Simulation summary

Q: What does DFT (r2SCAN) give for GaAl<sub>5</sub>P<sub>3</sub>As<sub>3</sub> [Pmm2, #25]?
A: The enthalpy of formation is -0.65 eV atom⁻¹.